Cd5HgS2Se4 (space group P3), antimony on the sulfur site (Sb(S)) (next to 3 Cd and 1 Hg), x_Sb = 25% by HSE06 => calculated widest band gap in the vicinity of the Fermi level 0.881 eV, calculated electronic gap between occupied and empty levels 0.000 eV
KMgCuS2 (space group P-1), As substituting for S, 1 in 12 by HSE06 => calculated widest band gap in the vicinity of the Fermi level 1.846 eV, calculated electronic gap between occupied and empty levels 1.183 eV, total spin magnetic moment of the cell 1 μ_B, largest atomic spin magnetic moment 0.219 μ_B